Calculated properties

compound & space group & case & functional & remark & result \\
\hline
Sr3Ti2AlO9 & P-3m1 & Nb substituting for Ti, 1 in 6 & DFT (r2SCAN) & - & density of states within about 0.4 eV of the Fermi level 0.320 states/eV per atom \\
Zr2HfS2Se4 & Cm & - & TM & doubtful: it includes the strain energy of another functional's geometry & formation energy -1.48 eV/atom \\
Pd3Ti3Ge2Si & P-62m & - & hybrid DFT (HSE06) & - & calculated band gap 0.00 eV \\
Cu2AgCa2 & C2/c & (010) facet, 5.6 Å thick & HSEsol & doubtful & density of states within about 0.2 eV of the Fermi level 0.382 states/eV per atom \\
YZr5N6 & C2/m & (010) surface, 14.6 Å film & MS-PBEl & doubtful: it includes the strain energy of another functional's geometry & surface energy 2.75 J/m2 \\
Bi2O2Se & I4/mmm & Al substituting for Bi, 1 in 10 & DD-r2SCANH & - & calculated widest gap near the Fermi level 1.545 eV; calculated gap between filled and empty levels 1.545 eV \\
ZnCd2Mg2Te5 & Cm & neutral Cd vacancy (site 2 of 2), 40 atoms/cell & DFT (r2SCAN) & - & mean outward shift of the defect site's first shell of neighbours -0.205 Å; largest shift of a host atom 0.251 Å \\
MoW7Nb2Ta2 & P3m1 & Zr dopant on a Nb site (14-fold site), 1 in every 6 substituted & DFT-PBEsol & - & density of states within about 0.4 eV of the Fermi level 0.517 states/eV per atom \\